Calculated properties

formula, symmetry, functional, result
Hf2Ni3PdAl2, P-4m2, r2SCAN meta-GGA, bare Drude plasma energy 4.59 eV; lowest plasmon energy 15.89 eV; solar absorptance αs (opaque) 46 %; luminous transmittance T_lum for a 10 nm thin film 37 %; width of the hyperbolic region 0.00 eV; mean imaginary part of the interband dielectric function from 800 to 2500 nm 29
Ir3Ge4, C2/m, r2SCAN meta-GGA, bare Drude plasma energy 4.36 eV; minimum Drude plasma frequency over polarization directions 2.95 eV; lowest plasmon energy 20.31 eV; solar absorptance αs (opaque) 53 %; luminous transmittance T_lum for a 10 nm thin film 28 %; width of the hyperbolic region 0.00 eV
tetragonal ZnPt2Cr, "I4/mmm, No. 139", r2SCAN meta-GGA, bare Drude plasma energy 3.61 eV; minimum Drude plasma frequency over polarization directions 3.01 eV; lowest plasmon energy 20.53 eV; plasmonic quality factor −ε1/ε2 at 633 nm 0.06; solar absorptance αs (opaque) 38 %; luminous transmittance T_lum for a 10 nm thin film 13 %
Ti6BBi2, P-62m, r2SCAN meta-GGA, bare Drude plasma energy 1.51 eV; minimum Drude plasma frequency over polarization directions 1.11 eV; lowest plasmon energy 17.82 eV; plasmonic quality factor −ε1/ε2 at 633 nm 0.07; solar absorptance αs (opaque) 46 %; luminous transmittance T_lum for a 10 nm thin film 30 %
tetragonal In8Y, "I4/mmm, No. 139", r2SCAN meta-GGA, bare Drude plasma energy 5.62 eV; minimum Drude plasma frequency over polarization directions 5.23 eV; lowest plasmon energy 11.43 eV; plasmonic quality factor −ε1/ε2 at 633 nm 1.5; solar absorptance αs (opaque) 15 %; luminous transmittance T_lum for a 10 nm thin film 13 %
orthorhombic Au6Cu6Y, "Immm, No. 71", r2SCAN meta-GGA, bare Drude plasma energy 5.28 eV; minimum Drude plasma frequency over polarization directions 4.57 eV; plasmonic quality factor −ε1/ε2 at 633 nm 0.89; solar absorptance αs (opaque) 27 %; luminous transmittance T_lum for a 10 nm thin film 34 %; width of the hyperbolic region 0.00 eV
orthorhombic RhCo2YSi2, "Imma, No. 74", r2SCAN meta-GGA, bare Drude plasma energy 2.77 eV; minimum Drude plasma frequency over polarization directions 1.88 eV; lowest plasmon energy 18.89 eV; plasmonic quality factor −ε1/ε2 at 633 nm 0.03; solar absorptance αs (opaque) 46 %; luminous transmittance T_lum for a 10 nm thin film 28 %
cubic Mn4CrMo, "F-43m, No. 216", r2SCAN meta-GGA, bare Drude plasma energy 1.74 eV; lowest plasmon energy 9.67 eV; solar absorptance αs (opaque) 41 %; luminous transmittance T_lum for a 10 nm thin film 16 %; mean imaginary part of the interband dielectric function from 800 to 2500 nm 45
tetragonal Pd9Zr2Y, "P4/mmm, No. 123", r2SCAN meta-GGA, bare Drude plasma energy 3.53 eV; minimum Drude plasma frequency over polarization directions 3.36 eV; lowest plasmon energy 0.68 eV; optical transparency window width ΔE above the plasmon 0.04 eV; solar absorptance αs (opaque) 46 %; luminous transmittance T_lum for a 10 nm thin film 8 %
monoclinic Sc6As3Se2S, "C2/m, No. 12", r2SCAN meta-GGA, bare Drude plasma energy 4.34 eV; minimum Drude plasma frequency over polarization directions 3.98 eV; lowest plasmon energy 1.41 eV; optical transparency window width ΔE above the plasmon 0.00 eV; solar absorptance αs (opaque) 57 %; luminous transmittance T_lum for a 10 nm thin film 54 %
tetragonal PdNb2, "P4/nmm, No. 129", r2SCAN meta-GGA, bare Drude plasma energy 4.97 eV; minimum Drude plasma frequency over polarization directions 4.06 eV; lowest plasmon energy 10.55 eV; plasmonic quality factor −ε1/ε2 at 633 nm 0.01; solar absorptance αs (opaque) 37 %; luminous transmittance T_lum for a 10 nm thin film 15 %
tetragonal Ni2SmSi2, "I4/mmm, No. 139", r2SCAN meta-GGA, bare Drude plasma energy 5.02 eV; minimum Drude plasma frequency over polarization directions 4.57 eV; lowest plasmon energy 16.61 eV; plasmonic quality factor −ε1/ε2 at 633 nm 0.10; solar absorptance αs (opaque) 44 %; luminous transmittance T_lum for a 10 nm thin film 45 %